DFT results

Q: What does r²SCAN+U+rVV10 give for K5MnCl8 (Cmmm, #65)?
A: The effective density of valence states at 300 K is 7.6e+20 per cm³, the distance to the next valence band of its spin is 0.56 eV and the distance to the valence top of the other spin is 0.61 eV.

Q: What does r²SCAN+rVV10 give for Ba2SnS4 (P21/m)?
A: The hole mass (along b) is 0.27 m_e, the hole mass (at 5° from a) is 4.0 m_e and the hole mass (at 5° from the normal to the ab plane) is 7.7 m_e.